Computed values

Within HSE06, CuPt-ordered Ga2AsP [R3m] is found to have a least vertical distance from the electrons' band to the next, near its edge, in HSE06, up to 5 eV of 0.05 eV.

single-layer MoSi2N4 on a ZrTe2 electrode was studied in r2SCAN+rVV10, where its unrelaxed work of separation equals 0.273 J/m², its spacing equals 3.52 Å, its work function of the contact equals 5.00 eV and its change of vacuum level on adding the sheet equals -0.151 eV.

Mo(110) deposited on LiCl(110) was studied in r2SCAN+rVV10 with HSE06 band edges, where its electron barrier equals 2.95 eV.

Cr(110)/MoSe2(0001) was studied in r2SCAN+rVV10 with HSE06 band edges (remark: this method failed a lab check: a barrier's change between two metals on one substrate), where its electron barrier equals 0.580 eV and its hole barrier equals 0.822 eV.

the NaMgAs(001)/cubic HfO2(111) interface was studied in r2SCAN+rVV10, where its work of separation equals 0.396 J/m², its shortest distance across equals 2.35 Å and its interface dipole equals -0.265 eV.

Within r2SCAN+rVV10, P4/mmm FePt(100) on P42/mnm SnO2(100) is found to have a shortest distance across of 1.93 Å and an interface dipole of -1.89 eV.

P4/mmm FePt(100) on R-3m Bi2Te2S(0001) was studied in r2SCAN+rVV10, where its shortest distance across equals 2.69 Å.

Within HSEsol, Ba2S3 [I41md, #109] is found to have a net magnetic moment of 0.0 μB per atom.

Within r2SCAN+rVV10 with HSE06 band edges, Rh(111) deposited on baddeleyite-type ZrO2(001) is found to have an electron barrier of 1.74 eV.

the SrF2(110)/BaSrTi2O6(110) [perovskite (100)] interface, fit 2 was studied in r2SCAN+rVV10 with HSE06 band edges, where its valence offset (film less substrate) equals -2.55 eV and its conduction offset (film less substrate) equals 3.21 eV.

the Pt(111)/RbLaS2(10-14) interface, fit 4 was studied in r2SCAN+rVV10, where its shortest distance across equals 2.36 Å and its interface dipole equals 2.51 eV.

Al(110)/Fe3Al2Si3(001) was studied in r2SCAN+rVV10 with HSE06 band edges (remark: this method failed a lab check: a barrier's change between two metals on one substrate), where its electron barrier equals 0.721 eV and its hole barrier equals 0.283 eV.

Within r2SCAN+rVV10, the cubic TaN(100)/Zr2N2S(0001) interface, fit 2 (remark: this method failed a lab check: work of separation) is found to have a work of separation of 2.57 J/m².

the Ba2BiSbO6(01-12)/PbS(100) interface was studied in r2SCAN+rVV10, where its shortest distance across equals 2.39 Å.

Within r2SCAN+rVV10, Fm-3m InTe(110) on P21/c Ba2TiO4(10-1) is found to have a shortest distance across of 2.09 Å and an interface dipole of 1.61 eV.

Within r2SCAN+rVV10, the Ni2In3(0001)/LaZn(110) interface, fit 2 is found to have a work of separation of 2.09 J/m², a shortest distance across of 2.67 Å and a contact potential of 1.11 eV.

Within r2SCAN+rVV10, the LuIr2(110)/rhombohedral LaAlO3(11-20) interface is found to have a shortest distance across of 2.15 Å and an interface dipole of 0.265 eV.

Within r2SCAN+rVV10, the Ge(111)/BAs(111)B interface is found to have a work of separation of 1.72 J/m², a shortest distance across of 2.04 Å and an interface dipole of 0.395 eV.

Within r2SCAN+rVV10, the ZnWO4(110)/Mg3P2O8(011) interface is found to have a work of separation of 0.641 J/m², a shortest distance across of 1.92 Å and an interface dipole of -1.11 eV.

Within r2SCAN+rVV10, the PrMg(100)/TiSi(110) interface is found to have a work of separation of 2.53 J/m², a shortest distance across of 2.80 Å and a contact potential of -1.37 eV.

F-43m InSb(110) on Pm-3m BaSnO3(110), fit 2 was studied in r2SCAN+rVV10, where its work of separation equals 1.02 J/m², its shortest distance across equals 1.98 Å and its interface dipole equals -0.585 eV.

1L-GeI2/1L-CdI2 was studied in r2SCAN+rVV10 with HSE06 band edges, where its electron barrier from the lower sheet into the upper equals -0.0405 eV.

Within r2SCAN+rVV10 with HSE06 band edges, TiAlN2(001) [rock salt (100)]/Mg2Sn(111) (remark: this method failed a lab check: a barrier's change between two metals on one substrate) is found to have an electron barrier of -0.196 eV and a hole barrier of 0.237 eV.

Within r2SCAN+rVV10, the YSe(100)/Sb2S3(100) interface (remark: this method failed a lab check: work of separation) is found to have a work of separation of 1.16 J/m².

Within r2SCAN+rVV10 with HSE06 band edges, the Ca3WO6(001)/Ge(100) interface is found to have a valence offset (film less substrate) of -3.95 eV and a conduction offset (film less substrate) of 0.00283 eV.

the Cu2ZnSnSe4(100)/Sb2S3(100) interface was studied in r2SCAN+rVV10, where its work of separation equals 0.495 J/m², its shortest distance across equals 2.22 Å and its interface dipole equals 0.227 eV.

Within r2SCAN+rVV10, 1L-BiOCl/1L-WS2 is found to have a binding energy of 14.2 meV/Å², a spacing of 3.33 Å and an interface dipole of -0.0430 eV.

I-42m Cu2HgSiTe4(110) on Pm-3m BaSnO3(110), fit 3 was studied in r2SCAN+rVV10, where its work of separation equals 0.832 J/m², its shortest distance across equals 1.88 Å and its interface dipole equals 0.0157 eV.

the Ag3PO4(110)/BaSnO3(110) interface was studied in r2SCAN+rVV10 with HSE06 band edges, where its valence offset (film less substrate) equals 1.12 eV and its conduction offset (film less substrate) equals 0.303 eV.

Within r2SCAN+rVV10, Fm-3m Au(100) on Fm-3m PrN(100) (remark: this method failed a lab check: work of separation) is found to have a work of separation of 1.74 J/m².

the β-AlIn0.5Ga0.5O3/β-Ga2O3 interface, (−201) orientation, at the in-plane lattice constant of β-Ga2O3 was studied in a dielectric-dependent hybrid+SOC (remark: this method failed a lab check: barrier for holes), where its hole barrier from the first layer into the second equals 0.217 eV.

P-6m2 InSe(0001) on P4/nmm LaOCl(001) was studied in r2SCAN+rVV10 with HSE06 band edges, where its valence offset (film less substrate) equals 2.34 eV and its conduction offset (film less substrate) equals -2.16 eV.